First-principles data

With SevenNet-l3i5 (machine-learned potential), we obtain for LiLuNiSn (F4̄3m, No. 216) (+2% (001) biaxial strain) (remark: without LO-TO splitting) a highest zone-center phonon frequency of 356 cm-1.

With r²SCAN, we obtain for AgHg2InS4 (I-42m) a volume of 25.3 Å³/atom.

Calculations on Al₅PdY (P4/mmm, No. 123) with r²SCAN+rVV10 yield a formation energy of -0.55 eV/atom.

Calculations on BCu₄P (P4/mmm, No. 123) with PBEsol yield a bulk modulus of 159 GPa.

Calculations on Rh3Zn (P4/mmm) (on the lattice of Cu3Zn) with r²SCAN+SOC yield a density of states within about 0.2 eV of the Fermi level of 0.945 states/eV per atom and a mean Fermi velocity of 3.610 10⁵ m/s.

With vdW-DF-cx, we obtain for Hf₂S₄Se₂Zr (P3m1, No. 156) a volume of 22.5 Å³/atom.

With optB88-vdW, we obtain for PdPtTi (P6₃/mmc, No. 194) a density of states within about 0.2 eV of the Fermi level of 0.771 states/eV per atom.

With PET-OMat-S (machine-learned potential), we obtain for GeNiSi (Pmn2₁, No. 31) (remark: without LO-TO splitting) a highest zone-center phonon frequency of 376 cm-1.

Calculations on RuZnZr (P6̄2m, No. 189) with PBEsol yield a phonon-limited resistivity at 300 K of 91.8 μΩ cm.

With HSE06, we obtain for BrCl₄IRb₂Se (I4mm, No. 107) (shear strain of +1.5% between the [100] and [001] directions) a computed smallest direct gap of 2.789 eV.

Calculations on Au₄V (C2/m, No. 12) with PBEsol+DMFT yield a largest lasting moment of a d shell in the paramagnet of 2.621 μB and a largest instantaneous moment of a d shell of 2.998 μB.

Calculations on ScInTeS5 (P1) with HSE06 (remark: doubtful) yield a hole mass (harmonic mean over directions) of 1.603 m_e.

With HSE06, we obtain for MgHgZnS3 (P3m1) a computed band gap of 1.76 eV.

With HSE06, we obtain for AsAuSr₂ (Fm3̄m, No. 225) a computed smallest direct gap of 1.066 eV.

Calculations on BaGe₃Pd (I4mm, No. 107) (uniaxially strained by -3% along [110]) with HSE06 yield a lowest optical phonon at the zone centre (negative if imaginary) of 97.35 cm⁻¹.

Calculations on Ga4PAsSb2 (I-4) with LDA (remark: doubtful: it includes the strain energy of another functional's geometry) yield a formation energy of -0.22 eV/atom.